When RhCp(CO)2 adsorbed on Rh(211) precovered with 7.9 O per nm² (supercell area of 1.78 nm²) is calculated with r2SCAN+rVV10//rev-vdW-DF2 (remark: the same calculation in rev-vdW-DF2 missed its lab check on clean surfaces; the layer rearranges into a higher form than its reference, and a lower one may exist; an adsorbate's ring lies on the surface, and has nearly left its metal; the slab's lower magnetic state isn't used), the adsorption energy (negative if bound) is -2.85 eV. We ran RPBE-D3//r2SCAN+rVV10 on O3 adsorbed on bare α-Al2O3(1-102) (coverage 0.82 per nm², intact) (remark: the gap nearly closes, so it's sensitive to the cell and method) and found that its adsorption energy (negative if bound) is -1.00 eV. When GeH4 adsorbed on GaN(0001) with OH on 3/4 of the top Ga atoms and H2O on the remaining 1/4 (adsorbed without dissociation, 0.95/nm²) is calculated with r2SCAN+rVV10 (remark: not checked against measurements; the slab has an unscreened polarization field; the surface is metastable, as it has a lower form), the adsorption energy (negative if bound) is -0.22 eV. We ran optB88-vdW//rev-vdW-DF2 on Al(CH3CH(CH2)CH3)2Cl/Al-terminated D0₂₃-ZrAl3(110) (remark: the same calculation in rev-vdW-DF2 missed its lab check; some starts fell apart, so it may be short-lived) and found that its adsorption energy (negative if bound) is -1.67 eV and its formation energy (against Al(s), CH4(g), HCl(g) and H2(g)) is 2.10 eV. When CO2 adsorbed on aminated monoclinic HfO2(001), with 3.8 bridging NH2 and 3.8 bridging OH per nm² (coverage 0.95 per nm², intact) is calculated with RPBE-D3//r2SCAN+rVV10 (remark: not checked against measurements; the surface is metastable, as it has a lower form; at best metastable, as a reacted form is lower in r2SCAN+rVV10), the adsorption energy (negative if bound) is 0.07 eV. When adsorbed ZrCl4 on Si(111):OH with every surface Si site bearing one OH (adsorbed without dissociation, 0.87/nm²) is calculated with HSE06-D3//r2SCAN+rVV10 (remark: not checked against measurements; an idealized termination; at best metastable, as a reacted form is lower in r2SCAN+rVV10), the adsorption energy (negative if bound) is -1.16 eV. When SiH3Cl adsorbed at Co/Si-terminated CoSi(100) with 3.2 nm⁻² of pre-adsorbed Me-amd (1.56 nm² cell, Me-amd: N,N'-dimethylacetamidinate) is calculated with RPBE//rev-vdW-DF2 (remark: the same calculation in rev-vdW-DF2 missed its lab check on clean surfaces; the surface itself rearranges; the layer rearranges into a higher form than its reference, and a lower one may exist; it may split as it lands; the layer has a lower arrangement that the search missed), the adsorption energy (negative if bound) is 0.81 eV. When Ru(EtCp)(dmpd) adsorbed on Ru(10-15) precovered with 5.9 CO per nm² (1.69 nm² cell, dmpd: 2,4-dimethylpentadienyl) is calculated with optB88-vdW//rev-vdW-DF2 (remark: the same calculation in rev-vdW-DF2 missed its lab check on clean surfaces), the adsorption energy (negative if bound) is -3.69 eV and the change in adsorption energy from the clean surface (positive if weaker) is 0.49 eV. We ran RPBE//rev-vdW-DF2 on Si2H6 adsorbed on Ru/Si-terminated CsCl-type RuSi(110) precovered with 13.4 O per nm² (supercell area of 0.97 nm²) (remark: the same calculation in rev-vdW-DF2 missed its lab check on clean surfaces; the surface itself rearranges; it may split as it lands; the layer has a lower arrangement that the search missed; may include a further rebuilding of the surface) and found that its adsorption energy (negative if bound) is 0.25 eV. When H2 adsorbed on the N(CH3)2-precovered Al-terminated Al3Ta(110) surface (3.6 N(CH3)2/nm²) (supercell area of 1.4 nm²) is calculated with rev-vdW-DF2 (remark: this method missed its lab check on clean surfaces), the adsorption energy (negative if bound) is -0.08 eV and the change in adsorption energy from the clean surface (positive if weaker) is -0.02 eV. We ran rev-vdW-DF2//r2SCAN+rVV10 on XeF2 on an initially clean (110) surface of In0.5Ga0.5As (adsorbed without dissociation, 0.69/nm²) (remark: the same calculation in r2SCAN+rVV10 missed its lab check; the alloy is an ordered stand-in; at best metastable, as a reacted form is lower in r2SCAN+rVV10) and found that its adsorption energy (negative if bound) is -0.55 eV. We ran r2SCAN+rVV10 on NH2 adsorbed on hydroxylated monoclinic ZrO2(-111), with 2.3 terminal OH, 2.3 bridging OH and 2.3 H2O per nm² (coverage 0.75 per nm², intact) (remark: not checked against measurements) and found that its adsorption energy (negative if bound) is -1.08 eV.